When a neutral Ba vacancy (site 2 of 2) in Ba3Sc2NbO9 in P-3m1 (30-atom cell) is calculated with BEEF-vdW, the density of states N(E) averaged over approximately E_F ± 0.4 eV is 0.753 states/eV per atom.